First-principles data

| Crystal | Space group | System | Functional | Remark | Mean interatomic distance between manganese and its 8 nearest neighbouring atoms [angstrom] |
|---|---|---|---|---|---|
| Mn₃Fe₃Ge₂ | #47 | 1/1 SL | PBEsol | doubtful | 2.440 |
| Zr8MnNi | C2/m | 2 + 2 superlattice | r2SCAN | - | 2.743 |